Simulation summary

At the r2SCAN+U+rVV10 level, Tl2TiCl5 (space group Pmmm) shows a V/N of 28.9 A^3/atom.

At the r²SCAN level, BaYNi2P2 (space group P-3m1, no. 164) shows a bulk resistivity times mean free path along the axis where the product is largest of 109 ×10⁻¹⁶ Ω m².

According to r²SCAN, Mg7PdIn2 (space group C2/c, no. 15) has an enthalpy of formation of -0.23 eV per atom.

According to r²SCAN, MnPt2Au (space group P4/mmm, no. 123) has a volume-normalised absorption cross-section of a small spherical particle in water over 400–700 nm of 12 μm²/μm³ and a volume-normalised absorption cross-section of a small spherical particle in water over 700–1350 nm of 5.2 μm²/μm³.

According to r2SCAN+U, MnO(PO4) (space group C2/c, no. 15) has a hole eff. mass (b direction) of 5.4 mₑ, an effective mass of holes in a direction inclined at 10° to [10−1] of 6.9 mₑ and an effective mass of holes in a direction inclined at 10° to [101] of 8.1 mₑ.

According to r²SCAN, Tl2PaTaO8 (space group Cmmm) has a magnitude of C_Q(Ta) of 1085 MHz and a highest nuclear quadrupole resonance frequency of tantalum of 230 MHz.

At the r²SCAN level, Ti8Zn2C3N3 (space group P-3m1, no. 164) shows a bulk resistivity times mean free path along the axis where the product is largest of 71.2 ×10⁻¹⁶ Ω m².

At the r²SCAN level, Lu2Mo3O12 (lutetium molybdate) (space group C2/c, no. 15) shows an elastic constant C44 of 33.5 GPa, an elastic constant C55 of 38.0 GPa, an elastic constant C66 of 44.3 GPa, an elastic constant C15 of 0.9 GPa, an elastic constant C25 of 2.4 GPa and an elastic constant C35 of -12.2 GPa.

At the r²SCAN level, Ti2NbB6 (space group P6/mmm) shows a V/N of 8.8 A^3/atom.

At the r²SCAN level, Bi14WO24 (space group P1, no. 1) shows a hole effective mass at 4° from the b axis of 4.6 mₑ, a hole band mass in a direction inclined at 8° to [100] of 6.4 mₑ and a m_h at 8° to the (001) plane normal of 7.7 mₑ.

According to HSE06, FeAu2InO6 (space group C2/c, no. 15) has a computed minimum vertical gap between the valence and conduction bands of 2.31 eV and a computed E_gap with SO coupling of 2.28 eV.

At the r²SCAN level, Na4PdIn3O8 (space group C2/m, no. 12) shows a computed E_g of 0.91 eV.